Calculated properties

## a 6-atom Au cluster on bare cubic TaN(100), distorted, lowest form found, unreacted with the surface
r2SCAN+rVV10 results
remark: this method missed its lab check; the thin slab's layers came apart, and that gain counts as binding; a larger cell may hold a lower, longer shape; the slab's magnetism may be an artefact; a soft, vacancy-free slab, unlike the real crystal
energy required to detach a single atom from the cluster onto the bare surface as an isolated adatom: 0.34 eV
energy to split into supported clusters of 4 and 2 atoms: 1.09 eV